Relaxed structures from a DFT study of Cl on C's site at the Si core of the basal 30° Shockley partial in SiC (P63mc)

They can include metastable forms and reference structures, such as a clean host or a free molecule. Learned potentials proposed many of the starting structures, and made any amorphous part.

The defect in the perfect supercell (C447ClSi448, charge +3), relaxed in r2SCAN:
896
Lattice="18.6574 -20.1532 -1.5388 18.6574 20.1532 1.5388 0 0 12.3107" pbc="T T T"
Si 17.737 -17.613 0
C 17.768 -15.739 0
Si 15.982 -15.103 0
Si 21.326 -15.1 0
C 15.992 -13.225 0
C 21.322 -13.225 0
Si 14.211 -12.59 0
Si 19.546 -12.585 0
Si 24.881 -12.588 0
C 14.216 -10.7 0
C 19.545 -10.699 0
C 24.875 -10.699 0
Si 10.662 -10.077 0
Si 15.991 -10.071 0
Si 21.323 -10.071 0
Si 26.653 -10.075 0
C 10.663 -8.189 0
C 15.992 -8.187 0
C 21.322 -8.187 0
C 26.651 -8.188 0
Si 7.115 -7.565 -0.001
Si 12.441 -7.556 0
Si 17.769 -7.553 0
Si 23.098 -7.554 0
Si 28.427 -7.559 0
C 7.113 -5.666 -0.001
C 12.44 -5.662 0
C 17.769 -5.661 0
C 23.098 -5.662 0
C 28.428 -5.664 0
Si 5.344 -5.053 -0.005
Si 10.667 -5.04 0
Si 15.994 -5.037 0
Si 21.321 -5.036 0
Si 26.649 -5.04 0
Si 31.974 -5.047 0
C 5.336 -3.155 0.001
C 10.664 -3.151 0
C 26.651 -3.151 0
C 31.981 -3.153 0
C 15.993 -3.149 0
C 21.322 -3.149 0
Si 3.575 -2.543 -0.012
Si 8.895 -2.521 -0.001
Si 14.219 -2.518 0
Si 19.545 -2.518 0
Si 24.872 -2.519 0
Si 30.196 -2.522 0
C 3.58 -0.63 -0.016
C 8.891 -0.625 -0.002
C 14.217 -0.624 0
C 19.545 -0.624 0
C 24.874 -0.625 0
C 30.202 -0.626 0.001
C 35.51 -0.631 -0.011
Si 10.674 0.001 -0.001
Si 15.995 0 0
Si 21.321 -0.001 0
Si 26.647 -0.001 0
Si 31.964 0.002 0
C 18.65 -18.24 1.549
C 15.102 -15.736 1.54
C 20.434 -15.739 1.538
Si 18.656 -15.099 1.539
C 13.326 -13.225 1.539
C 18.657 -13.224 1.539
C 23.989 -13.222 1.54
Si 16.877 -12.587 1.539
Si 22.214 -12.587 1.54
C 11.551 -10.701 1.539
C 16.881 -10.699 1.539
C 22.21 -10.699 1.539
Si 13.326 -10.074 1.539
Si 18.657 -10.07 1.539
Si 23.988 -10.072 1.539
C 7.999 -8.19 1.539
C 13.328 -8.187 1.539
C 18.657 -8.187 1.539
C 23.986 -8.187 1.539
C 29.316 -8.189 1.539
Si 9.778 -7.56 1.539
Si 15.105 -7.554 1.539
Si 20.434 -7.553 1.539
Si 25.763 -7.556 1.539
C 9.776 -5.664 1.539
C 15.105 -5.662 1.539
C 20.434 -5.661 1.539
C 25.763 -5.663 1.539
C 31.093 -5.665 1.539
Si 8.005 -5.045 1.539
Si 13.33 -5.038 1.539
Si 18.657 -5.036 1.539
Si 23.985 -5.037 1.539
Si 29.311 -5.042 1.539
C 8.001 -3.152 1.539
C 23.986 -3.15 1.539
C 29.316 -3.152 1.539
C 13.329 -3.15 1.539
C 18.657 -3.149 1.539
Si 6.236 -2.527 1.538
Si 11.556 -2.519 1.539
Si 16.882 -2.518 1.539
Si 22.208 -2.518 1.539
Si 27.534 -2.52 1.539
Si 32.855 -2.524 1.539
Cl 0.89 -0.635 1.539
C 6.231 -0.625 1.539
C 11.553 -0.624 1.539
C 16.881 -0.624 1.539
C 22.21 -0.624 1.539
C 27.538 -0.626 1.539
C 32.869 -0.626 1.539
Si 8.023 0.003 1.539
Si 13.333 0 1.539
Si 18.658 0 1.539
Si 23.984 -0.001 1.539
Si 29.307 0 1.539
Si 34.617 0.018 1.539
Si 3.052 0.136 1.538
C 2.68 1.913 1.539
C 8.003 1.89 1.539
C 13.329 1.888 1.539
C 18.658 1.888 1.539
C 23.987 1.888 1.539
C 29.316 1.887 1.539
C 34.642 1.891 1.539
Si 9.786 2.523 1.539
Si 15.107 2.518 1.539
Si 20.434 2.517 1.539
Si 25.761 2.519 1.539
Si 31.083 2.524 1.54
Si 4.496 2.565 1.539
C 4.448 4.431 1.539
C 9.775 4.415 1.539
C 15.104 4.413 1.539
C 20.434 4.413 1.539
C 25.765 4.413 1.539
C 31.095 4.414 1.539
Si 8.004 5.045 1.539
Si 13.329 5.037 1.539
Si 18.658 5.033 1.539
Si 23.987 5.035 1.539
Si 29.313 5.04 1.539
C 7.996 6.928 1.539
C 13.326 6.925 1.539
C 18.657 6.924 1.539
C 23.989 6.925 1.539
C 29.319 6.926 1.539
Si 11.55 7.557 1.539
Si 16.88 7.55 1.539
Si 22.212 7.55 1.538
Si 27.541 7.556 1.539
C 16.879 9.448 1.539
C 22.213 9.448 1.538
C 11.548 9.452 1.539
C 27.543 9.451 1.539
Si 13.324 10.07 1.539
Si 18.656 10.06 1.538
Si 23.992 10.066 1.537
C 13.324 11.963 1.539
C 18.656 11.957 1.537
C 23.992 11.959 1.536
Si 15.098 12.584 1.538
Si 20.437 12.567 1.535
C 15.101 14.488 1.538
C 20.436 14.475 1.536
Si 18.644 15.039 1.518
C 18.646 16.97 1.522
Si 16.857 17.609 1.532
Si 20.449 -17.613 1.561
Si 17.74 -17.587 3.114
C 17.765 -15.721 3.082
Si 15.979 -15.098 3.08
Si 21.328 -15.103 3.081
C 15.99 -13.221 3.078
C 21.322 -13.225 3.077
Si 14.21 -12.588 3.078
Si 19.547 -12.586 3.078
Si 24.88 -12.588 3.08
C 14.215 -10.699 3.078
C 19.545 -10.699 3.078
C 24.875 -10.699 3.078
Si 10.662 -10.077 3.078
Si 15.991 -10.071 3.078
Si 21.323 -10.071 3.078
Si 26.653 -10.075 3.078
C 10.663 -8.189 3.078
C 15.992 -8.187 3.078
C 21.322 -8.187 3.078
C 26.651 -8.188 3.078
Si 7.115 -7.565 3.078
Si 12.441 -7.556 3.078
Si 17.769 -7.553 3.078
Si 23.098 -7.554 3.078
Si 28.427 -7.559 3.078
C 7.113 -5.666 3.078
C 12.44 -5.662 3.078
C 17.769 -5.661 3.078
C 23.098 -5.662 3.078
C 28.428 -5.664 3.078
Si 5.345 -5.053 3.082
Si 10.667 -5.04 3.078
Si 15.994 -5.037 3.078
Si 21.321 -5.036 3.078
Si 26.649 -5.04 3.078
Si 31.974 -5.047 3.078
C 5.336 -3.155 3.076
C 10.664 -3.151 3.078
C 26.651 -3.151 3.078
C 31.981 -3.153 3.077
C 15.993 -3.149 3.078
C 21.322 -3.149 3.078
Si 3.575 -2.543 3.089
Si 8.895 -2.521 3.078
Si 14.219 -2.518 3.078
Si 19.545 -2.518 3.078
Si 24.872 -2.519 3.078
Si 30.195 -2.522 3.078
C 3.58 -0.63 3.093
C 8.891 -0.625 3.079
C 14.217 -0.624 3.078
C 19.545 -0.624 3.078
C 24.874 -0.625 3.078
C 30.202 -0.626 3.077
C 35.51 -0.631 3.089
Si 5.398 0.007 3.098
Si 10.674 0.001 3.078
Si 15.995 0 3.078
Si 21.321 -0.001 3.078
Si 26.647 -0.001 3.078
Si 31.964 0.002 3.078
C 5.341 1.891 3.08
C 10.665 1.888 3.078
C 15.993 1.888 3.078
C 21.322 1.888 3.078
C 26.651 1.887 3.078
C 31.979 1.887 3.079
Si 7.131 2.529 3.081
Si 12.445 2.52 3.078
Si 17.77 2.518 3.078
Si 23.098 2.518 3.078
Si 28.422 2.52 3.078
Si 33.741 2.532 3.083
C 7.111 4.417 3.078
C 12.439 4.414 3.078
C 17.769 4.413 3.078
C 23.1 4.413 3.078
C 28.43 4.413 3.078
Si 10.666 5.04 3.078
Si 15.993 5.034 3.078
Si 21.322 5.033 3.078
Si 26.65 5.037 3.078
Si 31.975 5.045 3.079
Si 5.342 5.054 3.084
C 10.661 6.927 3.078
C 15.991 6.925 3.078
C 21.323 6.924 3.078
C 26.654 6.925 3.078
Si 19.546 7.549 3.078
Si 8.887 7.561 3.078
Si 14.214 7.553 3.078
Si 24.877 7.553 3.078
Si 30.204 7.56 3.078
C 14.213 9.45 3.078
C 19.546 9.448 3.078
C 24.878 9.45 3.077
C 8.883 9.453 3.078
Si 10.66 10.075 3.078
Si 15.988 10.064 3.078
Si 21.325 10.06 3.078
Si 26.656 10.072 3.078
C 15.988 11.958 3.078
C 21.326 11.958 3.077
Si 12.433 12.59 3.078
Si 17.762 12.567 3.078
Si 23.111 12.572 3.077
C 17.764 14.475 3.077
C 23.117 14.475 3.077
Si 21.35 15.039 3.077
Si 15.98 15.097 3.077
C 15.99 17.005 3.078
C 21.344 16.97 3.077
Si 19.547 17.212 3.077
Si 37.122 0.135 3.399
C 18.655 -18.262 4.621
Si 20.436 -17.619 4.625
C 15.1 -15.735 4.618
C 20.433 -15.736 4.617
Si 18.659 -15.096 4.622
C 13.326 -13.225 4.617
C 18.657 -13.22 4.618
C 23.988 -13.225 4.617
Si 16.878 -12.585 4.618
Si 22.214 -12.588 4.617
C 11.55 -10.7 4.617
C 16.88 -10.698 4.617
C 22.21 -10.699 4.616
Si 13.326 -10.073 4.617
Si 18.657 -10.07 4.617
Si 23.988 -10.072 4.617
C 7.999 -8.19 4.617
C 13.328 -8.187 4.617
C 18.657 -8.186 4.617
C 23.987 -8.187 4.617
C 29.316 -8.189 4.617
Si 9.778 -7.56 4.617
Si 15.105 -7.554 4.617
Si 20.434 -7.553 4.617
Si 25.762 -7.556 4.617
C 9.776 -5.664 4.617
C 15.105 -5.662 4.617
C 20.434 -5.661 4.617
C 25.763 -5.663 4.617
C 31.093 -5.665 4.616
Si 8.005 -5.045 4.618
Si 13.33 -5.038 4.617
Si 18.657 -5.036 4.617
Si 23.985 -5.037 4.617
Si 29.312 -5.042 4.617
C 8 -3.153 4.616
C 29.316 -3.152 4.617
C 13.329 -3.15 4.617
C 18.657 -3.149 4.617
C 23.986 -3.15 4.617
Si 6.234 -2.528 4.621
Si 11.556 -2.519 4.617
Si 16.882 -2.518 4.617
Si 22.208 -2.518 4.617
Si 27.534 -2.52 4.617
Si 32.856 -2.528 4.619
C 0.89 -0.63 4.639
C 6.235 -0.629 4.628
C 11.553 -0.625 4.617
C 16.881 -0.624 4.617
C 22.21 -0.624 4.617
C 27.538 -0.626 4.617
C 32.852 -0.63 4.621
Si 2.68 0.019 4.634
Si 8.02 0.002 4.622
Si 13.333 0 4.617
Si 18.658 0 4.617
Si 23.984 -0.001 4.617
Si 29.307 0 4.617
C 2.669 1.891 4.62
C 8.002 1.888 4.619
C 13.329 1.888 4.617
C 18.658 1.888 4.617
C 23.987 1.888 4.617
C 29.315 1.887 4.617
C 34.641 1.891 4.622
Si 4.459 2.532 4.623
Si 9.785 2.522 4.618
Si 15.107 2.518 4.617
Si 20.434 2.517 4.617
Si 25.761 2.519 4.617
Si 31.082 2.523 4.618
C 4.444 4.417 4.616
C 9.775 4.415 4.617
C 15.104 4.413 4.617
C 20.434 4.413 4.617
C 25.765 4.413 4.617
C 31.094 4.414 4.617
Si 8.004 5.044 4.619
Si 13.329 5.037 4.617
Si 18.658 5.033 4.617
Si 23.987 5.035 4.617
Si 29.313 5.04 4.617
C 7.996 6.928 4.617
C 13.326 6.926 4.617
C 18.657 6.924 4.617
C 23.989 6.925 4.617
C 29.319 6.926 4.617
Si 11.55 7.557 4.617
Si 16.88 7.55 4.617
Si 22.212 7.55 4.617
Si 27.541 7.556 4.617
C 16.879 9.448 4.617
C 22.213 9.448 4.617
C 11.548 9.452 4.617
C 27.543 9.451 4.617
Si 13.324 10.07 4.617
Si 18.656 10.06 4.617
Si 23.992 10.066 4.617
C 13.324 11.963 4.617
C 18.656 11.957 4.618
C 23.992 11.959 4.618
Si 15.098 12.584 4.617
Si 20.437 12.567 4.62
C 15.101 14.488 4.617
C 20.436 14.475 4.619
Si 18.644 15.039 4.637
C 18.646 16.97 4.633
Si 16.858 17.609 4.622
Si 34.594 0.007 4.653
Si 17.755 -17.616 6.155
C 17.767 -15.733 6.156
Si 15.985 -15.102 6.156
Si 21.328 -15.103 6.155
C 15.991 -13.222 6.156
C 21.323 -13.224 6.155
Si 14.211 -12.589 6.156
Si 19.548 -12.583 6.155
Si 24.879 -12.59 6.155
C 14.215 -10.699 6.156
C 19.546 -10.697 6.155
C 24.875 -10.7 6.156
Si 10.662 -10.077 6.156
Si 15.991 -10.071 6.156
Si 21.323 -10.07 6.155
Si 26.653 -10.075 6.156
C 10.663 -8.188 6.156
C 15.992 -8.186 6.156
C 21.322 -8.187 6.156
C 26.651 -8.188 6.155
Si 7.112 -7.563 6.156
Si 12.441 -7.556 6.156
Si 17.769 -7.553 6.155
Si 23.098 -7.554 6.156
Si 28.426 -7.559 6.155
C 7.109 -5.664 6.155
C 12.44 -5.662 6.156
C 17.769 -5.661 6.155
C 23.098 -5.662 6.156
C 28.428 -5.664 6.155
Si 5.338 -5.048 6.157
Si 10.667 -5.04 6.156
Si 15.994 -5.037 6.156
Si 21.321 -5.036 6.156
Si 26.649 -5.04 6.156
Si 31.974 -5.047 6.156
C 5.333 -3.152 6.155
C 10.664 -3.151 6.155
C 26.651 -3.151 6.156
C 31.98 -3.154 6.156
C 15.993 -3.149 6.156
C 21.322 -3.149 6.156
Si 3.566 -2.525 6.161
Si 8.894 -2.521 6.156
Si 14.219 -2.519 6.156
Si 19.545 -2.518 6.156
Si 24.871 -2.519 6.156
Si 30.196 -2.522 6.156
C 3.556 -0.626 6.154
C 8.891 -0.626 6.158
C 14.217 -0.624 6.155
C 19.546 -0.624 6.156
C 24.874 -0.625 6.155
C 30.198 -0.627 6.157
C 35.531 -0.626 6.16
Si 5.345 0.003 6.161
Si 10.673 0 6.157
Si 15.995 0 6.155
Si 21.321 -0.001 6.156
Si 26.646 -0.001 6.155
Si 31.96 0.001 6.162
Si 37.298 0.008 6.201
C 5.334 1.888 6.156
C 10.665 1.888 6.156
C 15.993 1.888 6.155
C 21.322 1.888 6.156
C 26.651 1.887 6.155
C 31.977 1.888 6.157
Si 7.12 2.525 6.157
Si 12.445 2.52 6.156
Si 17.77 2.518 6.156
Si 23.098 2.518 6.155
Si 28.422 2.52 6.156
Si 33.74 2.531 6.163
C 7.109 4.415 6.155
C 12.439 4.414 6.155
C 17.769 4.413 6.155
C 23.1 4.413 6.155
C 28.43 4.413 6.156
Si 5.338 5.046 6.157
Si 10.666 5.04 6.156
Si 15.993 5.035 6.155
Si 21.322 5.033 6.156
Si 26.65 5.037 6.156
Si 31.975 5.045 6.156
C 10.661 6.927 6.155
C 15.991 6.925 6.155
C 21.323 6.924 6.156
C 26.654 6.925 6.156
Si 19.546 7.549 6.156
Si 8.887 7.56 6.156
Si 14.214 7.553 6.155
Si 24.877 7.553 6.156
Si 30.204 7.56 6.156
C 14.213 9.45 6.155
C 19.547 9.448 6.156
C 24.878 9.45 6.156
C 8.883 9.453 6.156
Si 10.66 10.075 6.155
Si 15.989 10.065 6.156
Si 21.325 10.063 6.157
Si 26.656 10.072 6.156
C 15.988 11.959 6.156
C 21.325 11.958 6.157
Si 12.433 12.591 6.156
Si 17.763 12.57 6.162
Si 23.104 12.584 6.156
C 17.759 14.474 6.168
C 23.101 14.488 6.155
Si 15.979 15.098 6.159
Si 21.329 15.096 6.16
C 15.989 16.997 6.158
C 21.323 17.006 6.154
Si 19.55 17.609 6.171
C 18.654 -18.262 7.69
Si 20.436 -17.619 7.685
C 15.1 -15.735 7.694
C 20.433 -15.736 7.694
Si 18.659 -15.096 7.688
C 13.326 -13.225 7.695
C 18.657 -13.22 7.694
C 23.988 -13.225 7.694
Si 16.878 -12.585 7.694
Si 22.214 -12.588 7.694
C 11.551 -10.7 7.694
C 16.88 -10.697 7.694
C 22.21 -10.699 7.694
Si 13.326 -10.073 7.694
Si 18.657 -10.07 7.694
Si 23.988 -10.072 7.694
C 7.998 -8.19 7.694
C 13.328 -8.187 7.694
C 18.657 -8.186 7.694
C 23.987 -8.187 7.694
C 29.316 -8.19 7.694
Si 9.777 -7.559 7.694
Si 15.105 -7.554 7.694
Si 20.434 -7.553 7.694
Si 25.763 -7.556 7.694
C 9.775 -5.663 7.694
C 15.105 -5.662 7.695
C 20.434 -5.661 7.694
C 25.763 -5.663 7.695
C 31.092 -5.666 7.694
Si 8.002 -5.043 7.694
Si 13.33 -5.038 7.695
Si 18.657 -5.036 7.694
Si 23.985 -5.037 7.694
Si 29.311 -5.042 7.694
C 7.998 -3.151 7.694
C 29.315 -3.152 7.694
C 13.329 -3.15 7.694
C 18.657 -3.149 7.694
C 23.986 -3.15 7.695
Si 6.23 -2.523 7.694
Si 11.556 -2.519 7.694
Si 16.882 -2.518 7.694
Si 22.208 -2.518 7.694
Si 27.534 -2.521 7.695
Si 32.86 -2.524 7.694
C 0.897 -0.632 7.694
C 6.222 -0.626 7.694
C 11.554 -0.625 7.694
C 16.881 -0.624 7.694
C 22.21 -0.624 7.695
C 27.536 -0.626 7.694
C 32.864 -0.626 7.695
Si 2.676 0.006 7.694
Si 8.008 0.001 7.694
Si 13.334 0 7.694
Si 18.658 0 7.694
Si 23.984 -0.001 7.694
Si 29.304 0 7.694
Si 34.625 0.005 7.694
C 2.666 1.888 7.694
C 7.999 1.888 7.694
C 13.329 1.888 7.694
C 18.658 1.888 7.694
C 23.987 1.888 7.694
C 29.314 1.887 7.695
C 34.644 1.891 7.695
Si 4.451 2.528 7.694
Si 9.782 2.521 7.694
Si 15.107 2.518 7.694
Si 20.434 2.517 7.694
Si 25.76 2.518 7.694
Si 31.081 2.524 7.695
C 4.443 4.415 7.694
C 9.774 4.414 7.694
C 15.104 4.414 7.694
C 20.434 4.413 7.694
C 25.765 4.413 7.694
C 31.093 4.415 7.695
Si 8.002 5.042 7.694
Si 13.329 5.037 7.694
Si 18.658 5.033 7.694
Si 23.987 5.035 7.694
Si 29.312 5.04 7.695
C 7.996 6.927 7.694
C 13.326 6.926 7.694
C 18.657 6.924 7.694
C 23.989 6.925 7.694
C 29.319 6.926 7.695
Si 11.55 7.557 7.694
Si 16.88 7.551 7.694
Si 22.212 7.551 7.694
Si 27.54 7.556 7.694
C 16.88 9.449 7.694
C 22.213 9.449 7.695
C 11.548 9.451 7.694
C 27.543 9.451 7.694
Si 13.324 10.071 7.694
Si 18.657 10.063 7.695
Si 23.991 10.069 7.694
C 13.324 11.962 7.694
C 18.658 11.958 7.696
C 23.99 11.963 7.694
Si 15.097 12.585 7.696
Si 20.435 12.582 7.695
C 15.099 14.486 7.696
C 20.434 14.487 7.694
Si 18.656 15.096 7.7
C 18.653 16.997 7.694
Si 16.871 17.624 7.699
Si 17.74 -17.587 9.196
C 17.765 -15.721 9.229
Si 15.979 -15.098 9.231
Si 21.328 -15.103 9.229
C 15.99 -13.221 9.233
C 21.322 -13.225 9.234
Si 14.21 -12.588 9.233
Si 19.547 -12.586 9.233
Si 24.88 -12.588 9.231
C 14.215 -10.698 9.233
C 19.545 -10.698 9.233
C 24.875 -10.699 9.233
Si 10.663 -10.077 9.233
Si 15.991 -10.071 9.233
Si 21.323 -10.071 9.233
Si 26.653 -10.075 9.233
C 10.663 -8.189 9.233
C 15.992 -8.187 9.233
C 21.322 -8.187 9.233
C 26.651 -8.188 9.233
Si 7.112 -7.563 9.232
Si 12.441 -7.556 9.233
Si 17.769 -7.553 9.233
Si 23.098 -7.554 9.233
Si 28.426 -7.559 9.233
C 7.109 -5.664 9.233
C 12.44 -5.662 9.233
C 17.769 -5.661 9.233
C 23.098 -5.662 9.233
C 28.428 -5.664 9.233
Si 5.338 -5.048 9.231
Si 10.667 -5.04 9.233
Si 15.994 -5.037 9.233
Si 21.321 -5.036 9.233
Si 26.649 -5.04 9.233
Si 31.974 -5.047 9.232
C 5.333 -3.152 9.233
C 10.664 -3.151 9.233
C 26.651 -3.151 9.234
C 31.98 -3.154 9.232
C 15.993 -3.149 9.233
C 21.322 -3.149 9.233
Si 3.565 -2.525 9.227
Si 8.894 -2.521 9.231
Si 14.219 -2.519 9.233
Si 19.545 -2.518 9.233
Si 24.871 -2.519 9.233
Si 30.196 -2.522 9.233
C 3.556 -0.626 9.234
C 8.891 -0.626 9.23
C 14.217 -0.624 9.233
C 19.546 -0.624 9.233
C 24.874 -0.625 9.234
C 30.198 -0.627 9.232
C 35.531 -0.626 9.229
Si 5.345 0.003 9.227
Si 10.673 0 9.232
Si 15.995 0 9.233
Si 21.321 -0.001 9.233
Si 26.646 -0.001 9.234
Si 31.96 0.001 9.227
Si 37.298 0.008 9.187
C 5.334 1.888 9.232
C 10.665 1.888 9.232
C 15.993 1.888 9.233
C 21.322 1.888 9.233
C 26.651 1.887 9.233
C 31.977 1.888 9.233
Si 7.12 2.525 9.231
Si 12.445 2.52 9.232
Si 17.77 2.518 9.233
Si 23.098 2.518 9.233
Si 28.422 2.52 9.233
Si 33.74 2.531 9.226
C 7.109 4.415 9.233
C 12.439 4.414 9.233
C 17.769 4.413 9.233
C 23.1 4.413 9.233
C 28.429 4.414 9.233
Si 5.338 5.046 9.231
Si 10.666 5.039 9.232
Si 15.993 5.035 9.233
Si 21.322 5.033 9.233
Si 26.65 5.037 9.233
Si 31.975 5.045 9.233
C 10.661 6.927 9.233
C 15.991 6.925 9.233
C 21.323 6.924 9.233
C 26.654 6.926 9.233
Si 19.546 7.55 9.233
Si 8.887 7.56 9.232
Si 14.215 7.554 9.233
Si 24.877 7.554 9.233
Si 30.204 7.56 9.233
C 19.547 9.448 9.233
C 8.883 9.453 9.233
C 14.214 9.45 9.233
C 24.878 9.451 9.233
Si 10.659 10.075 9.233
Si 15.99 10.067 9.233
Si 21.324 10.066 9.233
Si 26.656 10.073 9.233
C 15.99 11.961 9.233
C 21.324 11.962 9.233
Si 12.432 12.59 9.233
Si 17.765 12.581 9.233
Si 23.104 12.587 9.232
C 17.765 14.485 9.233
C 23.101 14.488 9.233
Si 15.984 15.102 9.233
Si 21.329 15.102 9.232
C 15.988 16.999 9.233
C 21.324 17.001 9.232
Si 19.55 17.618 9.233
Si 20.449 -17.613 10.749
C 0.89 -0.63 10.749
Si 34.594 0.007 10.735
C 18.65 -18.24 10.762
C 15.102 -15.736 10.772
C 20.434 -15.739 10.772
Si 18.656 -15.099 10.772
C 13.326 -13.225 10.772
C 18.657 -13.224 10.772
C 23.989 -13.222 10.771
Si 16.877 -12.587 10.772
Si 22.214 -12.587 10.771
C 11.551 -10.701 10.772
C 16.881 -10.699 10.772
C 22.21 -10.699 10.772
Si 13.326 -10.074 10.772
Si 18.657 -10.07 10.772
Si 23.988 -10.072 10.772
C 7.999 -8.19 10.771
C 13.328 -8.187 10.772
C 18.657 -8.187 10.772
C 23.986 -8.187 10.772
C 29.316 -8.189 10.772
Si 9.778 -7.56 10.772
Si 15.105 -7.554 10.772
Si 20.434 -7.553 10.772
Si 25.763 -7.556 10.772
C 9.776 -5.664 10.772
C 15.105 -5.662 10.772
C 20.434 -5.661 10.772
C 25.763 -5.663 10.772
C 31.093 -5.665 10.772
Si 8.005 -5.045 10.77
Si 13.33 -5.038 10.772
Si 18.657 -5.036 10.772
Si 23.985 -5.037 10.772
Si 29.312 -5.042 10.772
C 8 -3.153 10.772
C 23.986 -3.15 10.772
C 29.316 -3.152 10.772
C 13.329 -3.15 10.772
C 18.657 -3.149 10.772
Si 6.234 -2.528 10.766
Si 11.556 -2.519 10.771
Si 16.882 -2.518 10.772
Si 22.208 -2.518 10.772
Si 27.534 -2.52 10.772
Si 32.856 -2.528 10.769
C 6.235 -0.629 10.76
C 11.553 -0.625 10.771
C 16.881 -0.624 10.772
C 22.21 -0.624 10.772
C 27.538 -0.626 10.773
C 32.852 -0.629 10.768
Si 2.68 0.019 10.754
Si 8.02 0.002 10.767
Si 13.333 0 10.771
Si 18.658 0 10.772
Si 23.984 -0.001 10.772
Si 29.307 0 10.772
C 2.669 1.891 10.768
C 8.002 1.888 10.77
C 13.329 1.888 10.771
C 18.658 1.888 10.772
C 23.987 1.888 10.772
C 29.315 1.887 10.772
C 34.641 1.892 10.768
Si 4.459 2.532 10.765
Si 9.785 2.522 10.77
Si 15.107 2.519 10.772
Si 20.434 2.517 10.772
Si 25.76 2.519 10.772
Si 31.082 2.524 10.771
C 4.443 4.417 10.772
C 9.775 4.415 10.771
C 15.104 4.414 10.772
C 20.434 4.413 10.772
C 25.765 4.413 10.772
C 31.094 4.414 10.772
Si 8.004 5.044 10.77
Si 13.329 5.037 10.771
Si 18.658 5.033 10.772
Si 23.987 5.035 10.772
Si 29.313 5.04 10.772
C 7.996 6.928 10.771
C 13.326 6.926 10.772
C 18.657 6.924 10.772
C 23.989 6.925 10.772
C 29.319 6.926 10.772
Si 11.55 7.557 10.771
Si 16.88 7.551 10.772
Si 22.212 7.551 10.771
Si 27.541 7.556 10.772
C 16.88 9.449 10.772
C 22.213 9.449 10.771
C 11.548 9.451 10.772
C 27.543 9.451 10.772
Si 13.324 10.071 10.771
Si 18.657 10.063 10.771
Si 23.991 10.069 10.771
C 13.324 11.962 10.772
C 18.658 11.959 10.77
C 23.99 11.963 10.771
Si 15.097 12.585 10.771
Si 20.435 12.582 10.77
C 15.099 14.486 10.77
C 20.434 14.488 10.771
Si 18.656 15.096 10.765
C 18.653 16.997 10.771
Si 16.87 17.624 10.767
Si 37.121 0.135 11.989
Si 5.398 0.007 12.291
C 5.341 1.891 12.308
C 10.665 1.888 12.31
C 15.993 1.888 12.311
C 21.322 1.888 12.311
C 26.651 1.887 12.311
C 31.979 1.888 12.311
Si 7.131 2.529 12.308
Si 12.445 2.52 12.31
Si 17.77 2.518 12.311
Si 23.098 2.518 12.311
Si 28.422 2.52 12.311
Si 33.741 2.532 12.307
C 7.111 4.417 12.31
C 12.439 4.414 12.31
C 17.769 4.413 12.311
C 23.1 4.413 12.311
C 28.43 4.413 12.311
Si 10.666 5.04 12.31
Si 15.993 5.035 12.31
Si 21.322 5.033 12.311
Si 26.65 5.037 12.311
Si 31.975 5.045 12.311
Si 5.342 5.054 12.304
C 10.661 6.927 12.31
C 15.991 6.925 12.31
C 21.323 6.924 12.31
C 26.654 6.925 12.311
Si 19.546 7.549 12.31
Si 8.887 7.561 12.31
Si 14.214 7.553 12.31
Si 24.877 7.553 12.31
Si 30.204 7.56 12.311
C 14.213 9.45 12.31
C 19.547 9.448 12.31
C 24.879 9.45 12.309
C 8.883 9.453 12.311
Si 10.66 10.075 12.31
Si 15.988 10.065 12.31
Si 21.325 10.063 12.309
Si 26.656 10.072 12.31
C 15.988 11.959 12.31
C 21.325 11.959 12.308
Si 12.433 12.591 12.31
Si 17.762 12.57 12.304
Si 23.104 12.584 12.309
C 17.759 14.474 12.297
C 23.101 14.488 12.31
Si 15.979 15.098 12.306
Si 21.329 15.096 12.305
C 15.989 16.998 12.308
C 21.323 17.006 12.311
Si 19.549 17.609 12.294
